r2SCAN+rVV10 on rev-vdW-DF2 geometries predicts that an ordered monolayer of the thiol C11H24OS (R-SH → RS* + ½ H2, R = 11-hydroxyundecyl) on bare Co(0001) (5.44 molecules per nm², 2 per cell) (remark: not checked against measurements; uncertain by about 0.2 μB) has a spin moment of the ferromagnetic slab after coating minus that before of 0.0 μB per molecule.